Simulation summary

crystal; space group; case; method; remark; ΔE_sub [eV]
CaSi3; I4/mmm; magnesium dopant on a calcium site (17-fold site), site fraction 1/16; PBEsol; -; 1.67
BaIrNiSi2; I-4m2; Ag substituting for Ir, 1 in 5; BEEF-vdW; doubtful: it includes the strain energy of another functional's geometry; 2.10
La2PtCu3Al4; C222; tin dopant on an aluminum site (site 2 of 3), site fraction 1/12; r2SCAN+rVV10; -; -0.29
Ti2Sn; P63/mmc; Fe substituting for Sn, 1 in 12; HSE06; -; 2.45
SrAuIn2Ge; I4mm; yttrium dopant on a strontium site, site fraction 1/5; PBEsol; -; 0.68
Bi2Se3O10; C2/c; gold dopant on a selenium site (4-fold site), site fraction 1/6; HSE06; doubtful: it includes the strain energy of another functional's geometry; 7.48
Sr7In3O2; P2/m; iron dopant on an indium site (next to 2 In and 10 Sr), site fraction 1/6; MS-B86bl; doubtful: it includes the strain energy of another functional's geometry; 2.68
rutile-type IrO2; -; rhenium dopant on an iridium site, site fraction 1/8; rMS-RPBEl; -; -1.59
W3MoO12; Pmm2; tantalum dopant on a tungsten site (site 2 of 2), site fraction 1/6; r2SCAN; doubtful; -0.70
AlB2; P6/mmm; hafnium dopant on an aluminum site, site fraction 1/18; r2SCAN+SOC; doubtful; -1.88
Ba2AgB2O6; C2/m; silicon dopant on a boron site, site fraction 1/6; PBEsol; -; 0.05
Zr2TiMo3N6; P312; oxygen dopant on a nitrogen site, site fraction 1/18; r2SCAN+D3(BJ)-ATM; doubtful: the cells may differ in a second way, such as a distortion that only some of them made, so their differences needn't come from the stated change; -1.98